{"compound": "H/Si(001)-(2×1) (fully covered apart from the reacting sites)", "system": "band of the antisymmetric Si-H stretch of SiH3 bonded to Ge (2 modes per cell) at the reacting site after the step Si2H6(g) → SiH3* + SiH3* (at neighbouring atoms of two dimers in one row (bare Si and bare Ge)), supercell cross-section 2.4 nm²", "method": "rev-vdW-DF2", "remark": "not checked against measurements; the product may have lower forms", "integrated IR absorption intensity per cell, polarised along the surface normal [km/mol]": 4.9}